Calculated properties

We ran r²SCAN+rVV10 on a C atom (in CH3; bonded to 3 H, and to Si of the surface; one of 2 alike) of reacted AlMe2(OiPr) (split into Al (on N), 2 × CH3 (on Si) and C3H7O (on Si)) on bare β-Si3N4(0001) (coverage 0.67 per nm²) (remark: the surface is metastable, as it has a lower form; other products may be lower) and found that its bond length C-H is 1.09 Å, its bond length C-Si (to the surface) is 1.87 Å and its height above the adsorbate-free surface's top heavy atom is 1.4 Å. When aqueous-phase scission of the indium–arsenic bond in InCl₂(H₂O)-AsH₂ (a molecular model for InAs) by H₃PO₄ (3 further explicit waters, etchant at 1 mol/L, a path on which the metal first binds the new group) is calculated with ωB97M-V/SMD//B3LYP-D4 (remark: this method missed its lab check; includes the metal's uptake of water; the metal may hold too few waters), the electronic energy of the product complex relative to the separated reactants is -63.2 kJ/mol. We ran DD-PBE0 on HSE06 geometries on an Y-for-Al substitution adjacent to a B-for-Al substitution (Y_Al–B_Al) in AlN (aluminium nitride) (charge +1, spin 1/2, about Cs symmetry, nucleus: Y with 5 N at 2.15 to 2.96 Å, part of the defect, 2.96 Å from the atom with the most spin) (remark: the isotropic part lacks core polarization) and found that its isotropic ⁸⁹Y hyperfine coupling a is 1.21 MHz and its axial ⁸⁹Y hyperfine coupling b (A∥ = a + 2b) is -0.47 MHz. When a Ga monovacancy adjacent to a Zr-for-Ga substitution (V_Ga–Zr_Ga) in beta-gallia (on the Ga site with 4 O neighbours at a mean 1.84 Å and the Ga site with 4 O neighbours at a mean 1.84 Å, net spin 1 μB at charge -1 and 0 μB at charge -2, in a metastable form at charge -1) is calculated with DD-r²SCAN + one-dimensional multiphonon theory with HSE06 coupling (remark: it has rearranged away from the named sites; one charge is never the lowest (negative U); such values missed their lab check badly, and real capture can be far faster), the direct multiphonon capture cross-section at 300 K (electron capture at charge -1) is 6.4e-23 cm². When the reaction Si-O + HBr → Si-Br + H-O of one molecule with one Si-O bond in vitreous Hf₂Si₂O₅N₂ (lowest found in a search over such bonds) is calculated with r²SCAN+rVV10 (remark: this method missed its lab check on reaction energies; a learned potential made the glass; the search is unsure in glasses with a metal; the attacked bond doesn't fully break), the reaction energy (from the free gas and the empty glass, negative if favourable) is -0.01 eV. When the addition WOCl₄(g) + HCOOH(g) → W(HCOO)(OH)Cl₄(g) is calculated with ωB97M-V//ωB97X-D3(BJ), the Eckart tunneling factor at the highest transition state (100 °C) is 1, the Eckart tunneling factor at the highest transition state (200 °C) is 1, the Eckart tunneling factor at the highest transition state (300 °C) is 1 and the Eckart tunneling factor at the highest transition state (400 °C) is 1. When dissolved Cu in Ni₃Si (trinickel silicide) (Pm3̄m, No. 221) (rich limits set by the pure elements or spontaneous vacancies, ignoring other compounds) is calculated with PBEsol on r²SCAN geometries (remark: the same calculation in r2SCAN missed its lab check; this route is in doubt), the equilibrium activation energy of diffusion by Ni vacancies, from its most stable site (Ni-rich) is 2.74 eV and the equilibrium activation energy of diffusion by Ni vacancies, from its most stable site (Si-rich) is 2.03 eV. We ran r²SCAN on a Zn atom (bonded to 5 O; 3.68 Å from the defect) at an O vacancy holding two H (charge +2; as one H on metal and a hydroxyl; the missing O was bonded to 1 In, 1 Ga and 2 Zn; nearest metals Ga at 1.9 Å, Zn at 2.0 Å, In at 2.6 Å, Ga at 3.3 Å and Zn at 3.5 Å) in amorphous In-Ga-Zn-O (In:Ga:Zn = 1:1:4) (remark: not checked against measurements; a learned potential made the glass; the structure isn't a minimum in HSE06; without the cell's charged background, about 0.2 eV higher per unit of positive charge; with the core hole its sign may differ) and found that its initial-state Zn 1s binding-energy shift (relative to its element's mean in the defect-free film) is 0.16 eV and its initial-state Zn 1s binding-energy shift (relative to the same atom without the defect) is 0.21 eV. When a Nb-for-Zr substitution adjacent to a C-for-O substitution (Nb_Zr–C_O) in monoclinic zirconium oxide (P2₁/c, No. 14) (charge 0, spin 1/2, on the O site with 4 Zr at a mean 2.21 Å, about C1 symmetry, nucleus: O with 3 Zr at 2.15 to 2.27 Å and 1 Nb at 2.23 Å, 2.54 Å from the atom with the most spin) is calculated with HSE06 (remark: this charge is never the stable one), the isotropic ¹⁷O hyperfine coupling a is -24.8 MHz, the axial ¹⁷O hyperfine coupling b (A∥ = a + 2b) is -10.5 MHz, the quadrupole coupling eQVzz/h of ¹⁷O is -1.66 MHz, the field-gradient asymmetry η is 0.43, the net spin on the atom (in its Voronoi cell) is 0.064 electrons and the net s spin on the atom (in its PAW sphere) is 0.003 electrons. We ran HSE06 on r²SCAN+rVV10 geometries on polar orthorhombic (Pca21) HfO2 with Sr on 6.25% of the cation sites and compensating vacancies on 3.12% of the O sites ((111) film at 0% biaxial strain, one quasi-random Hf30Sr2O62 cell, uniform polarization reversal through the tetragonal structure) (remark: the tetragonal structure is distorted) and found that its calculated band gap (at the transition state) is 5.28 eV. We ran RPBE//rev-vdW-DF2 on the elementary step CH₂CO(ads) → CH₂(ads) + CO(ads) on MnP-structured RhSi(011) (cell axes b < a < c) terminated by Si, at Si precoverage of 15.2 nm⁻² (1.58 nm² cell) (remark: the clean surface was searched harder than the layer) and found that its energy of the transition state less that on the clean surface, both relative to the gas is 0.58 eV. When the 15 non-hydroxyl O atoms (those within 4 Å of the defect) at two interstitial H from a split H2 (charge 0; as one H on metal and a hydroxyl; the metals nearest to either H are Zn at 1.6 Å, Zn at 2.4 Å, In at 2.5 Å, Zn at 2.6 Å and In at 2.7 Å) in amorphous InZnO_x (In/Zn = 2/1) is calculated with r²SCAN (remark: not checked against measurements; a learned potential made the glass), the mean initial-state O 1s binding-energy shift (relative to the same atoms without the defect) is -0.03 eV. When an O atom (neighbours Ga at 1.89 Å (which has 4 O), Ga at 1.93 Å (4 O), In at 2.30 Å (6 O), In at 2.32 Å (5 O)) in amorphous InGaO_x (In/Ga = 3/1) (defect-free, quenched sample 6, 1 eV broadening, energy scale calibrated to ZnO's measured peak) is calculated with LAK with a full core hole on r²SCAN geometries (remark: not checked against measurements; a learned potential made the glass), the peak cross-section of the O K-edge absorption (1st of 2 peaks) is 1.30 Mb and the peak cross-section of the O K-edge absorption (2nd of 2 peaks) is 0.28 Mb. We ran RPBE//r²SCAN+rVV10 on the removal of one surface atom as SiH(g) on initially bare 4H-SiC(11-20), after adsorbing 11.2 H per nm² (1.07 nm² cell) (remark: not checked against measurements; an upper bound) and found that its removal energy (at the easiest site found, with any ligands taken from the surface) is 8.36 eV. When Y migration by the vacancy mechanism in NiAl (Pm-3m) (starting from Y on Ni's site and a vacancy of Ni, whose lowest pair has Y moved to Al's site, rich limits set by the pure elements or spontaneous vacancies, ignoring other compounds) is calculated with PBEsol on r²SCAN geometries (remark: the same calculation in r2SCAN missed its lab check; may not be converged with the cell's size; an upper bound; diffusion in real samples may be far faster), the activation energy of diffusion with equilibrium vacancies (Ni-rich) is 3.26 eV and the activation energy of diffusion with equilibrium vacancies (Al-rich) is 2.14 eV. When the gas-phase ion-pair formation e⁻ + Hf(NMe2)3(O2CH) → Hf(NMe2)3⁺ + O2CH⁻ + e⁻ is calculated with B2GP-PLYP-D3(BJ)//ωB97X-D3(BJ) (remark: not checked against measurements), the thermochemical threshold energy at 0 K is 7.72 eV.